DFT results

Task: estimate the DFT (r2SCAN) result for B1 erbium monoarsenide.
Answer: number of 5d electrons per erbium atom in filled states 2.0, number of 4s electrons per arsenic atom in filled states 1.5, band center ε_4s − E_F of occupied As states -10.48 eV, number of 4p electrons per arsenic atom in filled states 4.0 and band center ε_4p − E_F of occupied As states -2.39 eV

Task: estimate the DFT (r2SCAN) result for trigonal Cu1 Mn1 Sb2 (space group P-3m1).
Answer: number of 3d electrons per manganese atom in filled states 5.6, band center ε_3d − E_F of occupied Mn states -3.22 eV, number of 3d electrons per copper atom in filled states 9.7, band center ε_3d − E_F of occupied Cu states -3.35 eV, number of 5s electrons per antimony atom in filled states 1.8 and band center ε_5s − E_F of occupied Sb states -9.56 eV

Task: estimate the DFT (r2SCAN) result for cubic Cs4 F12 Pb3 Sr1 (space group Im-3m).
Answer: number of 5p electrons per cesium atom in filled states 5.9, mean energy of the filled cesium 5p states measured from the valence band edge -7.72 eV, number of 6s electrons per lead atom in filled states 1.9, mean energy of the filled lead 6s states measured from the valence band edge -5.31 eV, number of 6p electrons per lead atom in filled states 0.7 and mean energy of the filled lead 6p states measured from the valence band edge -4.35 eV

Task: estimate the DFT (r2SCAN) result for monoclinic In2 K2 O6 Pb1 (space group C2/m).
Answer: number of 3p electrons per potassium atom in filled states 6.0, mean energy of the filled potassium 3p states measured from the valence band edge -11.80 eV, number of 6s electrons per lead atom in filled states 1.0, mean energy of the filled lead 6s states measured from the valence band edge -6.29 eV, number of 6p electrons per lead atom in filled states 0.9 and mean energy of the filled lead 6p states measured from the valence band edge -2.66 eV

Task: estimate the DFT (r2SCAN) result for gruzdevite (Cu6Hg3Sb4S12).
Answer: number of 3d electrons per copper atom in filled states 9.7, mean energy of the filled copper 3d states measured from the valence band edge -2.06 eV, number of 5d electrons per mercury atom in filled states 10, mean energy of the filled mercury 5d states measured from the valence band edge -7.52 eV, number of 5s electrons per antimony atom in filled states 1.8 and mean energy of the filled antimony 5s states measured from the valence band edge -9.53 eV

Task: estimate the DFT (r2SCAN) result for tetragonal Ca1 Ru1 Y2 (space group P4/mmm).
Answer: number of 4d electrons per yttrium atom in filled states 2.0, band center ε_4d − E_F of occupied Y states -1.65 eV, number of 4d electrons per ruthenium atom in filled states 7.5 and band center ε_4d − E_F of occupied Ru states -1.96 eV

Q: What does r2SCAN+U give for orthorhombic Cu1 O4 Ru1 Zn1 (space group Imma)?
A: The number of 3d electrons per copper atom in filled states is 9.2, the mean energy of the filled copper 3d states measured from the valence band edge is -4.27 eV, the number of 3d electrons per zinc atom in filled states is 9.9, the mean energy of the filled zinc 3d states measured from the valence band edge is -6.10 eV, the number of 4d electrons per ruthenium atom in filled states is 5.9 and the mean energy of the filled ruthenium 4d states measured from the valence band edge is -3.91 eV.

Q: What does DFT (r2SCAN) give for trigonal Al1 Fe1 H6 K1 (space group P312)?
A: The number of 3p electrons per potassium atom in filled states is 6.0, the mean energy of the filled potassium 3p states measured from the valence band edge is -14.24 eV, the number of 3d electrons per iron atom in filled states is 7.2, the mean energy of the filled iron 3d states measured from the valence band edge is -0.90 eV, the number of 3p electrons per aluminum atom in filled states is 1.8 and the mean energy of the filled aluminum 3p states measured from the valence band edge is -4.54 eV.

Q: What does DFT (r2SCAN) give for orthorhombic B2 Ga1 Ni6 (space group Immm)?
A: The number of 3d electrons per nickel atom in filled states is 8.8, the band center ε_3d − E_F of occupied Ni states is -2.24 eV, the number of 4s electrons per gallium atom in filled states is 1.2, the band center ε_4s − E_F of occupied Ga states is -8.06 eV, the number of 4p electrons per gallium atom in filled states is 2.6 and the band center ε_4p − E_F of occupied Ga states is -4.57 eV.

Task: estimate the r2SCAN+rVV10 result for monoclinic C17H10BrNO4 (space group P21).
Answer: number of 2p electrons per carbon atom in filled states 2.7, mean energy of the filled carbon 2p states measured from the valence band edge -4.68 eV, number of 1s electrons per hydrogen atom in filled states 0.7, mean energy of the filled hydrogen 1s states measured from the valence band edge -5.66 eV, number of 2p electrons per oxygen atom in filled states 4.4 and mean energy of the filled oxygen 2p states measured from the valence band edge -3.55 eV

Task: estimate the DFT (r2SCAN) result for LaCuAu4In2 (space group R-3m).
Answer: number of 5d electrons per gold atom in filled states 9.6, band center ε_5d − E_F of occupied Au states -4.83 eV, number of 5s electrons per indium atom in filled states 1.3, band center ε_5s − E_F of occupied In states -5.98 eV, number of 5p electrons per indium atom in filled states 2.4 and band center ε_5p − E_F of occupied In states -3.43 eV

Task: estimate the r2SCAN+rVV10 result for Rb2Pt2Cd (space group R-3m).
Answer: number of 4p electrons per rubidium atom in filled states 6.0, band center ε_4p − E_F of occupied Rb states -12.79 eV, number of 5d electrons per platinum atom in filled states 9.3, band center ε_5d − E_F of occupied Pt states -2.56 eV, number of 4d electrons per cadmium atom in filled states 9.9 and band center ε_4d − E_F of occupied Cd states -8.91 eV